Calculated properties

| Compound | Space group | Functional | Energy of mixing from Pb2SeTe and Sn2SeTe in the Pmm2 structure [meV/atom] |
|---|---|---|---|
| PbSnSeTe | C2 | SCAN | 0.769 |
| PbSn3Se2Te2 | Fmm2 | optB86b-vdW | 5.625 |
| Pb3SnSe2Te2 | Fmm2 | DFT (r2SCAN) | -0.782 |